Computed values

Q: What does BEEF-vdW give for V2PdSi2 [P4/mbm]?
A: The average DOS within approximately ±0.2 eV of the Fermi level is 0.884 states/eV per atom.

Task: estimate the r2SCAN+D3(BJ) result for C₅H₄F₂OS₂ [C2/c] (+0.5% biaxial strain parallel to (100)) (remark: doubtful).
Answer: harmonic mean of the directional hole effective masses 3.716 m_e